Simulation summary

Compound  Space group  Functional  Result
Au8Sn  Immm  DFT (r2SCAN)  shear modulus 11.2 GPa; Young's modulus 32.7 GPa; Poisson ratio 0.46; density 17.3 g/cm³; hydrostatic bulk modulus 137 GPa; universal anisotropy index 0.61
AgAl3Co2  P4/mmm  DFT (r2SCAN)  elastic constant (C11) 243 GPa; elastic constant (C12) 89.8 GPa; elastic constant (C13) 106 GPa; elastic constant (C33) 194 GPa; elastic constant (C44) 94.6 GPa; elastic constant (C66) 111 GPa
Ba2FeS5Sb  Pnma  r2SCAN+rVV10 shifted to the HSE06 gap  refractive index at long wavelengths 2.48; electronic permittivity 6.14; refractive index at 589 nm 2.74; birefringence at long wavelengths 0.022; birefringence at 589 nm 0.037; onset of direct absorption at 1 per μm 2.38 eV
CInMn3  Pm-3m  DFT (r2SCAN)  elastic constant (C11) 228 GPa; elastic constant (C12) 56.8 GPa; elastic constant (C44) 59.7 GPa
Ag2RaSe4Sn  I222  r2SCAN+rVV10  energy above hull 0.0 meV/atom; cohesive energy 3.63 eV/atom; density 6.32 g/cm³; formation energy with spin-orbit coupling -0.841 eV/atom
Ca2In2Mg2Sr  R-3m  DFT (r2SCAN)  field gradient Vzz (Sr) -1.35 ×10²¹ V/m²; field gradient's asymmetry (Sr) 0.00; quadrupole coupling size (Sr) 9.96 MHz; highest NQR line (Sr) 1.66 MHz; field gradient Vzz (Ca) -0.17 ×10²¹ V/m²; field gradient's asymmetry (Ca) 0.00
C16H15NO8  P-1  r2SCAN+rVV10  electron mass (at 7° from the normal to the bc plane) 1.3 m_e; electron mass (along b) 4.6 m_e
PdSi3Y3  C2/m  DFT (r2SCAN)  volume 20.5 Å³ per atom
ScPd4Ga  C2/m  DFT (r2SCAN)  formation energy -0.73 eV per atom
Cu3Au-type Pt3Zr  -  DFT (r2SCAN)  reflectance (450 nm) 60 %; reflectance (550 nm) 55 %; reflectance (633 nm) 60 %; reflectance (650 nm) 61 %
Pt3Sr3Zn8  Immm  DFT (r2SCAN)  reflectance (450 nm) 50 %; reflectance (550 nm) 58 %; reflectance (633 nm) 63 %; reflectance (650 nm) 64 %
Fe2Li2O5Ti  P1  r2SCAN+U  hole mass (along [1−10]) 18 m_e
Li2ZrGeS4  P2/m  hybrid DFT (HSE06)  calculated band gap 0.48 eV
NbRb3S4  Pnma  hybrid DFT (HSE06)  calculated band gap 3.42 eV
InAsO4 (indium orthoarsenate)  I41/amd  DFT (r2SCAN)  shear modulus 60.8 GPa; Young's modulus 161 GPa; Poisson ratio 0.32; density 5.82 g/cm³; hydrostatic bulk modulus 144 GPa; universal anisotropy index 1.3
PuSe2Tl  R-3m  r2SCAN+rVV10  mean electron effective mass 12.00 electron masses